With r2SCAN, we obtain for MgHfIn2 in P4/mmm a mean atoms-in-molecules (AIM) basin volume for Mg of 7.5 Å³, a mean atoms-in-molecules (AIM) basin volume for Hf of 19.0 Å³ and a mean atoms-in-molecules (AIM) basin volume for In of 30.5 Å³. Calculations on YbB₂O₄Cl in #2 with r2SCAN yield an occupation n_5d per Yb atom of 1.1, a centroid of the occupied Yb 5d PDOS (E_VBM = 0) of -3.17 eV, an occupation n_4f per Yb atom of 13.1, a centroid of the occupied Yb 4f PDOS (E_VBM = 0) of -1.77 eV, an occupation n_2p per B atom of 1.1 and a centroid of the occupied B 2p PDOS (E_VBM = 0) of -5.75 eV. With r²SCAN+SOC, we obtain for Tl₄As₂O₇ in #164 a magnitude of the valence-band spin splitting of 0.00 meV, a linear-in-k valence-band spin-splitting parameter of 0.00 eV Å, a conduction-band spin splitting of 0.00 meV and a spin-splitting parameter α of the conduction band of 0.00 eV Å. With r2SCAN, we obtain for Sr₂ZrPt₇Ge₃ in #119 (remark: metallic, and in good metals electrons carry most of the heat) a ratio of bulk modulus to shear modulus of 2.67, a vl of 4.02 km/s, a shear wave velocity of 2.01 km/s, an average sound velocity of 2.25 km/s, a ΘD of 251 K and a theoretical minimum κL of 0.63 W m⁻¹ K⁻¹. Calculations on HfTiMo in #38 with r2SCAN yield a V/N of 18.2 Å³/atom. With r²SCAN shifted to the HSE06 gap, we obtain for CsLu₂F₈ in #65 a n∞ of 1.56, a high-frequency dielectric constant of 2.44, a n at 589 nm of 1.58, a long-wavelength birefringence of 0.178, a birefringence value (Δn) at λ = 589 nm of 0.211 and a V-number of 36. With r2SCAN, we obtain for SrRuN3 in P2/m an unscreened free-electron (Drude) plasma energy of 2.71 eV, a minimum Drude plasma frequency over polarization directions of 1.47 eV, an energy of the lowest-lying plasmon of 10.73 eV, a localized surface plasmon resonance quality factor −ε1/ε2 at 633 nm of 0.11, a solar absorptivity of the opaque material of 53 % and a VLT (10 nm film) of 32 %. With HSE06, we obtain for AgScP₂S₆ in #163 a calculated smallest direct band-gap energy Eg,dir of 2.99 eV and a calculated Eg^SOC of 2.95 eV. With r2SCAN, we obtain for Sr2Ca3Mg in Cmmm a bulk elastic modulus of 16 GPa. With r2SCAN, we obtain for SrRh₂InSi in #129 an In quadrupolar coupling constant CQ (absolute value) of 68.5 MHz, a frequency of the uppermost In NQR line of 11.4 MHz, an electric field gradient Vzz at Si of -2.74 ×10²¹ V/m² and a (Vxx − Vyy)/Vzz at the Si site of 0.00. Calculations on Sr₂Ni₄ZnSb₃ in #115 with r2SCAN yield an occupation n_3d per Ni atom of 9.0, a mean energy of the filled nickel 3d states measured from the Fermi level of -1.69 eV, an occupation n_3d per Zn atom of 10, a mean energy of the filled zinc 3d states measured from the Fermi level of -7.46 eV, an occupation n_5s per Sb atom of 1.7 and a mean energy of the filled antimony 5s states measured from the Fermi level of -10.03 eV. Calculations on ordered W₀.₅Mo₀.₅Ge₂ in #123 with r2SCAN yield a nearest-neighbour Ge–Ge distance of 2.64 angstrom, a nearest-neighbour Mo–Ge distance of 2.70 angstrom and a nearest-neighbour W–Ge distance of 2.70 angstrom. Calculations on BiScTe₃ in #160 with r²SCAN+rVV10 yield a band-gap shift per unit pressure of -217 meV/GPa, a calculated bandgap volume deformation potential αV of 6.70 eV, a calculated derivative of the smallest direct gap with respect to ln V of 3.15 eV and a bulk modulus B of 30.9 GPa. Calculations on Ni₃GaAl₂ in #123 with r2SCAN yield a bulk elastic modulus of 178 GPa. With r²SCAN+rVV10, we obtain for Sm₆NiBr₁₀ in #2 a V/N of 31.8 Å³/atom. Calculations on TlCuVCl₅ in #15 with r²SCAN+U+rVV10 yield a site-projected magnetic moment of Cu of -0.12 Bohr magnetons and a site-projected magnetic moment of V of 1.88 Bohr magnetons. With r²SCAN+rVV10, we obtain for SrPdBr₄ in #119 a formation energy of -1.33 eV per atom. With r2SCAN, we obtain for Sc₅Mg₂Ag₂Zn in #127 a colour parameter L* of 80, a CIE 1976 a* coordinate of -1, a CIELAB yellow-blue coordinate b* of 4 and a chroma C* of 4. With r2SCAN, we obtain for Sc6IrP2 in P-62m a mean atoms-in-molecules (AIM) basin volume for Sc of 12.6 Å³, a mean atoms-in-molecules (AIM) basin volume for Ir of 38.1 Å³ and a mean atoms-in-molecules (AIM) basin volume for P of 30.2 Å³. With r²SCAN+rVV10, we obtain for FrAs₂S₄ in #2 an occupation n_4s per As atom of 1.8, a centroid of the occupied As 4s PDOS (E_VBM = 0) of -10.08 eV, an occupation n_4p per As atom of 2.7, an occupation n_3p per S atom of 4.5 and a centroid of the occupied S 3p PDOS (E_VBM = 0) of -2.49 eV. With r²SCAN+U, we obtain for Na₃CoO₃ in #2 a shear modulus μ of 28.7 GPa, a modulus of elasticity of 73.6 GPa, a ν of 0.28, a density of 3.07 g/cm^3, a bulk modulus B of 56.3 GPa and a Ranganathan–Ostoja-Starzewski anisotropy index of 0.24. With r2SCAN, we obtain for Ra₃Hf₂O₇ in #139 a formation energy relative to the convex hull of 0.0 meV atom⁻¹, a cohesive energy Ec of 6.50 eV per atom, a density of 9.58 g/cm^3 and a ΔEf with SOC of -3.414 eV per atom. Calculations on La4GeSe2S in Imma with r²SCAN+rVV10 yield a mean atoms-in-molecules (AIM) basin volume for La of 23.4 Å³, a mean atoms-in-molecules (AIM) basin volume for Ge of 35.0 Å³, a mean atoms-in-molecules (AIM) basin volume for Se of 33.5 Å³ and a mean atoms-in-molecules (AIM) basin volume for S of 29.7 Å³. With r2SCAN, we obtain for Ca₂Ag₄Zn₃Al in #115 an average net Bader charge per Ca atom of 1.43 e, an average net Bader charge per Ag atom of -0.88 e, an average net Bader charge per Zn atom of -0.10 e and an average net Bader charge per Al atom of 0.98 e.